Simulation summary

We ran WC on BaSrSnTiO<sub>6</sub> [F-43m] (remark: doubtful: it includes the strain energy of another functional's geometry) and found that its enthalpy of mixing ΔH<sub>mix</sub> from the Fm-3m end members Ba<sub>2</sub>SnTiO<sub>6</sub> and Sr<sub>2</sub>SnTiO<sub>6</sub> is 5.157 meV/atom.